Computed values

* cubic Mo₃Si (Pm-3n), vacancy-mediated Be diffusion, on Mo's site, paired with a vacancy of Mo: r2SCAN Bader atomic charge of beryllium in the transition-state configuration 1.34 e, local magnetic moment on Be in the transition state 0 μB, saddle-point relaxation volume -9.0 Å3, shortest Be–Si separation in the transition-state geometry 2.37 angstrom, shortest Be–Mo separation in the transition-state geometry 2.39 angstrom
* hydroxylated m-ZrO₂ ((-111)) with surface densities of 2.3 terminal OH, 2.3 bridging OH and 2.3 H₂O per nm², reaction O-H* + Ta(NMe2)5 → O-Ta(NMe2)4* + HNMe2 (first ligand exchange), 1.33 nm² cell: rev-vdW-DF2//r²SCAN+rVV10 (remark: r2SCAN+rVV10 missed its lab check on barriers) barrier height referenced to the adsorbed state 0.26 eV, ΔE‡ measured from the infinitely separated reactants -0.49 eV, reverse barrier height with respect to the products in their adsorbed state 0.52 eV
* bixbyite In₂O₃, substitutional N on the O site paired with substitutional Zr on the In site (N(O)–Zr(In)), in its lowest form at each charge: r2SCAN (remark: the pair may not be bound; not checked against measurements) relaxation volume in charge state +2 with the Fermi level at the valence band maximum 4.7 Å3, relaxation volume in charge state +2 with the Fermi level at the conduction band minimum 15.5 Å3, lower bound over defect orientations of the formation energy change per unit tensile biaxial strain in the (001) plane, charge +2, Fermi level at VBM -110 meV/%, biaxial strain coefficient of the defect formation energy ((001) plane, tensile positive), highest value over all orientations, charge state +2, Fermi energy at the valence-band edge 31 meV/%, strain derivative of the defect formation energy for uniaxial stress along [110] (tensile strain positive), charge state +2, E_F at the VBM, minimum over defect orientations -47 meV/%, max. dE_f/dε over orientations (uniaxial stress ∥ [110], tensile ε > 0, q = +2, E_F = E_VBM) 33 meV/%
* rock salt ZnO with Al on 4.17% of the cation sites and compensating vacancies on 2.08% of the cation sites, stress-free, one quasi-random Zn45Al2O48 cell: r²SCAN+rVV10 mean net Bader charge of Zn 1.34 e, mean net Bader charge of Al 2.58 e, mean net Bader charge of O -1.36 e
* initially bare W(110), then modified (added H: 7.1 per nm²), recoil ejection of WH from the surface, kick along the outward normal to the group WH as a whole with ligands that it shared with its neighbours, which has 10 W-W, 2 W-H and 2 H-W bonds to the surface and whose W lies 1.07 Å below the highest atom, 0.85 nm² cell at 0 K: r2SCAN (remark: this method missed its lab check on differences between elements' cohesive energies) neutral WH removal energy at frozen geometry 10.54 eV
* a 5-layer stack of BN in Ab Bc Ab Ca Ab stacking, sites lettered from the bottom, anions in capitals: optB86b-vdW (remark: not checked against measurements; this method probably binds layers somewhat too strongly) interlayer binding energy per unit area per interface 25.54 meV/Å²
* interstitial oxygen near the interfaces of SiO₂ with the two polar faces of Al₀.₂₅Ga₀.₇₅N, 2.4 Å into the Al0.25Ga0.75N from interface 2, the N face, (000-1), of Al0.25Ga0.75N against SiO2, bonded to 2 Al + 2 Ga at charge +2, bonded to 2 Al + 1 Ga at charge -2: r2SCAN (remark: one site in one model; includes a wider rearrangement of the stack; not converged with the cell's size; an unsure charge correction; the same calculation in HSE06 missed its lab check) effective Hubbard correlation energy U of the defect at charge -1 -0.72 eV
* amorphous SiO₂ surface with 4.1 OH groups per nm², band of the antisymmetric deformation of CH3 bonded to Si (4 modes per cell) at the reacting site after the step O-H* + SiMe3(NEt2) → O-SiMe2(NEt2)* + CH4, 1.5 nm² cell: PBEsol (remark: not checked against measurements; one small patch, and a learned potential made the glass; the product may have lower forms; rough, from few k-points) in-plane IR intensity per cell (x + y) 10 km/mol